Simulation summary

1. RbO2Cl [Cmcm], +1% biaxial strain in the (001) plane, other dimensions held: r2SCAN average distance from each atom to its closest neighbor 1.923 Å, shortest O–neighbor distance in the first coordination shell 1.574 Å, distance from oxygen to the furthest atom in its first coordination sphere 1.574 Å
2. rubidium thallium hafnium fluoride RbTlHfF6 [P312], in the CsTlHfF6 lattice: r2SCAN average distance from each atom to its closest neighbor 2.210 Å, ⟨d_NN⟩ (Rb site, 6-fold coordination) 3.008 Å